At the HSE06-D3//r2SCAN+rVV10 level, MeSH adsorbed on amorphous SiO2 with 2.1 OSiMe3 and 2.1 OH per nm² (coverage 0.69 per nm², intact) (remark: not checked against measurements; distant slab atoms move, so it may depend on the cell's size; one small patch, and a learned potential made the glass; the surface is metastable, as it has a lower form) shows a ΔE_ads (negative means binding) of -0.54 eV.
At the RPBE level, atomic fluorine adsorbed on the clean (111) facet of Al (θ = 0.91 nm⁻²) (remark: the same calculation in r2SCAN+rVV10 missed its lab check) shows a ΔE_ads (negative means binding) of -4.95 eV and an adsorption energy referenced to half a gas-phase F2 molecule of -3.97 eV.
At the vdW-DF2 level, Co(CO)3(NO) on Ru(0001) with one hcp-hollow O per four surface Ru atoms in a (2×2) arrangement (molecular adsorbate, areal density 0.99 nm⁻²) (remark: not checked against measurements) shows a ΔE_ads (negative means binding) of -0.59 eV.
At the vdW-DF2 level, Si2Cl6 on the 0.5 ML threefold-O (2×1) precovered Mo(110) surface (molecular adsorbate, areal density 0.89 nm⁻²) (remark: not checked against measurements; at best metastable, as a reacted form is lower in r2SCAN+rVV10) shows a ΔE_ads (negative means binding) of -0.60 eV.
At the rev-vdW-DF2//r2SCAN+rVV10 level, CF3COOH adsorbate on a bare silicon (100) substrate, p(2×2) buckled-dimer surface (molecular adsorbate, areal density 0.85 nm⁻²) (remark: the same calculation in r2SCAN+rVV10 missed its lab check; at best metastable, as a reacted form is lower in r2SCAN+rVV10) shows a ΔE_ads (negative means binding) of -1.79 eV.
At the rev-vdW-DF2//r2SCAN+rVV10 level, Hf(NMe2)4 adsorbed on bare wurtzite ZnO(10-10) (molecular adsorbate, areal density 0.54 nm⁻²) (remark: not checked against measurements) shows a ΔE_ads (negative means binding) of -3.34 eV.
At the ωB97M-V//r2SCAN+rVV10 level, Sn(NMe2)4 adsorbed on fluorinated monoclinic HfO2(-111), with 18.3 F per nm² (molecular adsorbate, areal density 0.76 nm⁻²) (remark: not checked against measurements; the surface is metastable, as it has a lower form; a bond of the surface opens) shows a ΔE_ads (negative means binding) of -2.44 eV.
According to ωB97M-V//r2SCAN+rVV10, SiCl4 on the (111) face of fluorinated bixbyite In2O3 with 10.1 F/nm² (molecular adsorbate, areal density 0.56 nm⁻²) (remark: not checked against measurements; one of several forms of this termination; at best metastable, as a reacted form is lower in r2SCAN+rVV10; a bond of the surface opens) has a ΔE_ads (negative means binding) of -0.76 eV.
At the RPBE-D3//r2SCAN+rVV10 level, Sr(C5Me5)2 adsorbed on hydroxylated α-Al2O3(0001), with 15.3 bridging OH per nm² (molecular adsorbate, areal density 0.73 nm⁻²) (remark: not checked against measurements) shows a ΔE_ads (negative means binding) of -1.17 eV.
According to r2SCAN+rVV10, benzene adsorbed on TiN(111), with a full layer of O in the places of the next N, and H on one O in three (coverage 1.08 per nm², intact) (remark: not checked against measurements; an idealized termination) has a ΔE_ads (negative means binding) of -0.55 eV.
At the rev-vdW-DF2//r2SCAN+rVV10 level, AlCl3 adsorbed on GaN(10-10), with one F on each top Ga and one H on each top N (coverage 1.01 per nm², intact) (remark: not checked against measurements; counts from the monomer, though the vapour can be largely dimers; at best metastable, as a reacted form is lower in r2SCAN+rVV10) shows a ΔE_ads (negative means binding) of -1.39 eV.
At the rev-vdW-DF2 level, SiI2 adsorbed on the Si-terminated (10-11) surface of hexagonal MoSi2 (remark: this method missed its lab check; the surface itself rearranges) shows a binding energy to the surface (negative if bound) of -2.69 eV and an E_form (ref. HI(g), SiH4(g), H2(g)) of -2.78 eV.
At the rev-vdW-DF2 level, CH3F adsorbed on W(110) (remark: this method missed its lab check) shows a binding energy to the surface (negative if bound) of -0.34 eV and an E_form (ref. CH4(g), HF(g), H2(g)) of 0.77 eV.
At the r2SCAN+rVV10 level, atomic F adsorbed on bare Ge(111), with adatoms and rest atoms (2×2) (θ = 0.60 nm⁻²) (remark: this method missed its lab check; the gap nearly closes, so it's sensitive to the cell and method) shows a ΔE_ads (negative means binding) of -4.45 eV and an adsorption energy referenced to half a gas-phase F2 molecule of -3.59 eV.
According to rev-vdW-DF2, Ti(NMe2)4 adsorbed on bare CoSi2(111), ending in a Si-Co-Si trilayer (molecular adsorbate, areal density 0.91 nm⁻²) (remark: not checked against measurements) has a ΔE_ads (negative means binding) of -2.58 eV.
According to HSE06-D3//r2SCAN+rVV10, AlMe2Cl adsorbed on 4H-SiC(0001), with one OH on each top Si atom (molecular adsorbate, areal density 1.02 nm⁻²) (remark: not checked against measurements; an idealized termination; counts from the monomer, though the vapour can be largely dimers) has a ΔE_ads (negative means binding) of -1.06 eV.